Computed values

According to transition-state theory on ωB97M-V//r²SCAN+rVV10, the reaction aniline → NHPh* + H* (by N-H scission) on hydroxylated monoclinic ZrO2 (-111) surface with a bridging OH density of 4.5 nm⁻² (10 Pa gas pressure, 1.33 nm² cell) (remark: r2SCAN+rVV10 missed its lab check on sticking probabilities; includes a rearrangement of the surface; with estimated vibrations) has a log10 of the rate constant from the adsorbed state in s⁻¹ at 250 °C of 4.1.
According to optB88-vdW//r²SCAN+rVV10, the reaction O-H* + MoO2Cl2 → O-MoOCl2(OH)* at a full inhibitor layer of trimethoxy(propyl)silane (bound by Si(nPr)(OMe)3 + H* → SiC5H13O2* + CH4O; 1.8 per nm²) on TiN(111), with a full layer of O in the places of the next N, and H on one O in three (1.62 nm² cell) (remark: not checked against measurements; from a constrained structure, not a true saddle) has a ΔE‡ relative to the separated reactants of -0.81 eV and a change in transition-state energy due to the inhibitor (inhibited − uninhibited, most favorable site on each) of -0.27 eV.
According to r²SCAN, Si at the [1-100](11-22) STGB in hcp Ru (tilt axis [1-100], boundary plane (11-22)) (areal solute density 1/0.95 nm⁻²) (remark: not checked against measurements; the host has moments that may be an artifact) has a ΔE_seg,FS from substitutional bulk Ru, minimum-energy site on either fracture surface, negative if bound of -1.66 eV.
At the harmonic transition-state theory on optB88-vdW//rev-vdW-DF2 level, SiIN(C(CH3)(NCH3))(CH3)_ad → Me-amd_ad + SiI_ad at the (100) surface of Ni2Si (δ phase, Ni-terminated, b < a < c) (Me-amd: N,N'-dimethylacetamidinate) (remark: the same calculation in rev-vdW-DF2 missed its lab check on barriers; a bond is so stretched that an adsorbate may be little more than its pieces) shows a log10 of the reverse rate constant in s⁻¹ at 300 °C, per site at unit coverages of 7.8.